Calculated properties

elemental silicon, H-Pd pair (H_i–Pd_Si), charge 0, spin 1/2, about C1 symmetry, nucleus: Si with 1 H at 1.70 Å, 3 Si at 2.32 to 2.37 Å and 1 Pd at 2.44 Å, 4.04 Å from the atom with the most spin
functional: HSE06
remark: the isotropic part lacks core polarization
principal ²⁹Si hyperfine value (smallest in size): -6.48 MHz
principal ²⁹Si hyperfine value (middle in size): -7.96 MHz
principal ²⁹Si hyperfine value (largest in size): -40.5 MHz

beta-Si3N4 [P63/m], P on N's site, charge -1, spin 1/2, on the N site with 3 Si at a mean 1.74 Å, about C1 symmetry, nucleus: Si with 4 N at 1.72 to 1.80 Å and 1 Si at 2.45 Å, 2.45 Å from the atom with the most spin
functional: HSE06
remark: this charge is never the stable one; the isotropic part lacks core polarization
principal ²⁹Si hyperfine value (smallest in size): -18.1 MHz
principal ²⁹Si hyperfine value (middle in size): -18.3 MHz
principal ²⁹Si hyperfine value (largest in size): -70.3 MHz

4H-carborundum, Cu substituting for Si (CuSi), 4H polytype, charge -2, spin 1/2, on the hexagonal site of Si, about Cs symmetry, nucleus: Si with 4 C at 1.82 to 1.90 Å, 3.08 Å from the atom with the most spin, mean of 4 alike
functional: HSE06
remark: the isotropic part lacks core polarization
principal ²⁹Si hyperfine value (smallest in size): 10.4 MHz
principal ²⁹Si hyperfine value (middle in size): 11.3 MHz
principal ²⁹Si hyperfine value (largest in size): 11.8 MHz

sinoite (disilicon dinitride oxide), vacancy-O pair (VN–ON), charge +1, spin 1/2, about C1 symmetry, nucleus: Si with 1 O at 1.61 Å and 2 N at 1.70 to 1.72 Å, with the most spin
functional: HSE06
remark: this charge is never the stable one; the isotropic part lacks core polarization
principal ²⁹Si hyperfine value (smallest in size): -332 MHz
principal ²⁹Si hyperfine value (middle in size): -334 MHz
principal ²⁹Si hyperfine value (largest in size): -433 MHz